Calculated properties

formula  symmetry  theory  result  measured
Co1 Ga5 Np1  P4/mmm  GGA-PBEsol  ρ 9.25 g/cc; density of states at the Fermi energy 0.72 per eV per atom  -
Li1 N3 Si2  Cc  GGA-PBE  ρ 2.99 g/cc; energy above the convex hull of competing phases 53 meV/atom; cohesive energy of the solid 5.50 eV/atom  -
Br3 I1 Zr2  Pmn21  r2SCAN+rVV10  ρ 5.52 g/cc; energy above the convex hull of competing phases 32 meV/atom; cohesive energy of the solid 4.34 eV/atom  -
Ca3 Ga1 Ni5  P-1  r²SCAN  ρ 5.69 g/cc; energy above the convex hull of competing phases 14 meV/atom; cohesive energy of the solid 3.82 eV/atom; density of states at the Fermi energy 0.40 per eV per atom  -
Mn1 Ni1 O2  R-3m  GGA-PBE  ρ 6.10 g/cc; energy above the convex hull of competing phases 278 meV/atom; cohesive energy of the solid 4.71 eV/atom  -
K2 P4 S11  P1  r2SCAN+rVV10  ρ 2.28 g/cc; energy above the convex hull of competing phases 34 meV/atom; cohesive energy of the solid 3.44 eV/atom  -
KCuF4  C2/m  r²SCAN  ρ 3.46 g/cc; cohesive energy of the solid 3.54 eV/atom  -
Ba1 F3 O2 Ta1  P4/nmm  r2SCAN+rVV10  ρ 7.04 g/cc; energy above the convex hull of competing phases 22 meV/atom; cohesive energy of the solid 6.38 eV/atom  -
shandite-type Co3InSnS2  -  GGA-PBE  ρ 7.10 g/cc; energy above the convex hull of competing phases 20 meV/atom; cohesive energy of the solid 4.15 eV/atom; density of states at the Fermi energy 0.21 per eV per atom  -
CoMnO4  C2/c  r2SCAN+U  ρ 4.66 g/cc; energy above the convex hull of competing phases 152 meV/atom  -
B4 Ba3 O17 Si4  P-1  r²SCAN  ρ 4.04 g/cc; cohesive energy of the solid 6.51 eV/atom  -
I1 La1 S1  R-3m  r2SCAN+rVV10  ρ 4.69 g/cc; energy above the convex hull of competing phases -16 meV/atom; cohesive energy of the solid 5.13 eV/atom  I1 La1 S1 (orthorhombic, Pbca): density = 5.18 g/cm³ (X-ray density)
H6 Ru1 Sr2  Fm-3m  GGA-PBE  ρ 4.23 g/cc; energy above the convex hull of competing phases -226 meV/atom; cohesive energy of the solid 3.21 eV/atom  density = 4.25 g/cm³ (fluorite-type metal lattice)
Nb3Mo2Re3  R32  r²SCAN  ρ 13.08 g/cc; cohesive energy of the solid 6.72 eV/atom; density of states at the Fermi energy 0.52 per eV per atom  -
O1 U1  R-3m  r2SCAN+U  ρ 13.55 g/cc; energy above the convex hull of competing phases 359 meV/atom; density of states at the Fermi energy 0.34 per eV per atom  O1 U1 (rock salt, Fm-3m): density = 14.2 g/cm³ (from lattice constant 4.91 A)
Ca1 F6 Pb1  R-3  r2SCAN+rVV10  ρ 4.84 g/cc; energy above the convex hull of competing phases 29 meV/atom; cohesive energy of the solid 4.26 eV/atom  -